With PBEsol, we obtain for MnPtCoAl (space group F-43m) a calculated band-gap energy of 0.00 eV.
With HSEsol, we obtain for an isolated sheet of ScGeBiTe4 (+0.75% equibiaxial in-plane strain) a calculated band-gap energy of 1.20 eV.
With HSE06, we obtain for PbSnS2 (space group Amm2) (+1% biaxial strain in the (001) plane, other dimensions held) a calculated band-gap energy of 1.23 eV. Experiment gives unstrained PbSnS2 (Pnma) an optical gap of 1.05 eV.
With r2SCAN0, we obtain for LiCuZnHfS4 (space group P222) (+2% strain applied along the [010] axis) a calculated band-gap energy of 3.46 eV.
Calculations on BaSrMg2In6 (space group C222) (ε_biax = -4.5% in the (001) plane) with HSE06 yield a calculated band-gap energy of 0.00 eV.
With PBEsol+DMFT, we obtain for MnRu3Ga4 (space group P4/mmm) a calculated band-gap energy of 0.00 eV.
With optB86b-vdW, we obtain for Ti2MoRh (space group Pm-3m) a calculated band-gap energy of 0.00 eV.
Calculations on Cu2HgSiO4 (space group Pmn21) (-2.25% uniaxial strain along [010]) with HSE06 yield a calculated band-gap energy of 0.25 eV.
Calculations on Au2CuGe4 (space group R-3m) with HSE06 yield a calculated band-gap energy of 0.00 eV.
Calculations on Hg3Mg2Te5 (space group R-3m) with PBEsol yield a calculated band-gap energy of 0.00 eV.
Calculations on Ni4In3Sn3Sb2 (space group R3m) with LDA yield a calculated band-gap energy of 0.00 eV.
With r2SCAN+rVV10, we obtain for Hf2TaZrS8 (space group P3m1) a calculated band-gap energy of 0.00 eV.